Calculated properties

In-Ga-Zn oxide (amorphous, 4:2:3 metal atomic ratio), O atom (neighbours In at 2.08 Å (which has 4 O), In at 2.09 Å (5 O), In at 2.21 Å (6 O); 2.28 Å from the defect) at an O vacancy (charge +2; the missing O was bonded to 4 In; nearest metals In at 2.3 Å, In at 2.3 Å, In at 2.6 Å, In at 2.6 Å and In at 3.3 Å) by HSE06 on r2SCAN geometries (remark: such values missed their lab check; a learned potential made the glass) -> NQCC C_Q for ¹⁷O 5.71 MHz, asymmetry parameter η of the electric field gradient tensor 0.71
the aqueous cleavage of the Ge-H bond of Ge(GeH3)2(OH)-H (a cluster model of germanium) by F⁻, 3 further explicit waters, etchant at 1 mol/L, direct path with no adduct by ωB97M-V/SMD//B3LYP-D4 (remark: this method missed its lab check; no saddle was found, so a constrained structure stands in for it) -> relative Gibbs free energy of TS1 (Ge-F bond making, Ge-H bond breaking, 25 °C, separated reactants = 0) 145.5 kJ/mol
polar orthorhombic HfO$_{2}$ (#29), interstitial Cu atom by hybrid DFT (HSE06) (remark: a lower state may be missing; the carriers may be the host's own; this method missed its lab check on levels) -> emission bandwidth at 300 K for electron capture by a center of charge +2 0.75 eV
O-site N dopant in low-density a-InGaZnO$_{4}$ (4.75 g/cc), at an O site originally bonded to Ga at 1.86 Å, Ga at 1.89 Å, In at 2.23 Å by hybrid DFT (HSE06) (remark: a learned potential made the glass; not checked against measurements, and a related check on crystals missed; one site in one model; includes a lasting rearrangement of the glass) -> E(+/−) - E$_{VBM}$ 1.75 eV
α-Al$_{2}$O$_{3}$, Ca dopant on an Al site, charge -1, atom: Al with 6 O at 1.90 to 1.93 Å, 2.9 Å from the defect by DFT (r2SCAN) -> QTAIM atomic charge of Al in the ground state 2.51 e, defect-induced change in the Bader charge on aluminum 0.00 e
sigma-11 coincidence site lattice boundary on (332) with symmetric tilt about [1$\bar{1}$0] in fcc gold by LAK + Landauer transport (remark: the same calculation in r2SCAN missed its lab check) -> AR 0.227 fΩ m², mean electron reflection probability 16.4 %, G/A (Landauer) 0.7202 ×10¹⁵ S/m²
single Al adatom on Ru(0001), with a quarter layer of O in hcp hollows (2×2), unreacted with the surface by RPBE (remark: the same calculation in r2SCAN+rVV10 missed its lab check) -> adsorption energy relative to the isolated gas-phase atom (positive = exothermic) 3.34 eV
amorphous Ga-Zn oxide (Ga:Zn = 1:1), Zn atom (bonded to 4 O at 1.84 to 2.18 Å), defect-free, quenched sample 1 by HSE06 on r2SCAN geometries (remark: such values missed their lab check; a learned potential made the glass) -> ⁶⁷Zn quadrupole coupling constant (C_Q) 31.1 MHz
an N dangling bond (backed by two Si and one Ga) near the interface of Si3N4 on the polar faces of GaN, 1.1 Å into the amorphous Si3N4 from interface 1, the Ga face, (0001), of GaN against Si3N4, total charge 0, reaction: N-H → bare N + H on a nearby anion by r2SCAN + harmonic transition-state theory (remark: one path at one site in one model; only H's modes are counted; no tunnelling; not checked against measurements) -> ratio of forward rate constants for H and D, k$_{f}$(H)/k$_{f}$(D), at 125 °C 3.8, ratio of forward rate constants for H and D, k$_{f}$(H)/k$_{f}$(D), at 400 °C 2.3, reverse H/D kinetic isotope effect at 125 °C 3.6, reverse H/D kinetic isotope effect at 400 °C 2.2
(Ca, Si)-codoped w-GaN with Ca on 8.33% and Si on 8.33% of cation sites, (0001) film at +2% biaxial strain, one quasi-random Ga40Ca4Si4N48 cell, single domain by r2SCAN+rVV10 (remark: this method missed its lab check) -> d33,f (clamped film, out-of-plane) 3.66 pm/V
pristine Mo(110), tricarbonyl(trimethylenemethane)ruthenium adsorbed on a full inhibitor layer of butylphosphonic acid (bound by BuPO3H2 → PC4H10O3* + ½ H2; 5.9 per nm²), 1.54 nm² cell by rev-vdW-DF2//r2SCAN+rVV10 (remark: not checked against measurements) -> non-dissociative adsorption energy (negative if bound) -0.27 eV
3C-SiC (F-43m), C on Si's site, 3C polytype, charge 0, Td symmetry, local vibrational mode: the highest of 2, mostly of atoms other than the defect's C, in a phonon gap by DFT (r2SCAN) -> mode kinetic energy fraction on the largest contributor of the 4 C neighbors 1.68 Å from the defect's C 0.19, E$_{kin}$(atom)/E$_{kin}$(mode) for C at 1.68 Å from the defect C (rank 2 of 4 such atoms, largest share first) 0.15, mode kinetic energy fraction on the 3rd largest contributor of the 4 C neighbours 1.68 Å from the defect's C 0.15, 4th largest fractional contribution to the kinetic energy of the mode among the 4 carbon atoms 1.68 Å from the defect's carbon atom 0.14